First-principles data

Calculations on a (001) slab of Mg2ZnO3 (space group Immm) (d_slab = 9.1 Å) with GGA-PBEsol yield an ionization potential of 4.4 eV.